DFT results

At the r2SCAN+rVV10 on rev-vdW-DF2 geometries level, an ordered monolayer of the thiol C12H23F3S (R-SH → RS* + ½ H2, R = 12,12,12-trifluorododecyl) on clean Co(0001) (remark: not checked against measurements; a small difference, which magnifies errors) shows a reaction energy ΔEr per molecule inserted into the monolayer (from 3.17 to 3.81 molecules/nm², negative if downhill) of -1.7 eV and a reaction energy ΔEr per molecule inserted into the monolayer (from 3.81 to 4.76 molecules/nm², negative if downhill) of -3.0 eV.